orthorhombic PtGe (+2.25% shear strain between [001] and [010]) was studied in LDA, where its mean nearest-neighbour distance equals 2.475 angstrom, its shortest bond length from Ge to its first coordination sphere equals 2.475 angstrom and its distance from germanium to the furthest atom in its first coordination sphere equals 2.651 angstrom.
ZrWTaC3 (P3m1) (on the lattice of TiWTaC3) was studied in PBEsol, where its mean nearest-neighbour distance equals 2.162 angstrom and its ⟨d_NN⟩ (Zr site, 6-fold coordination) equals 2.239 angstrom.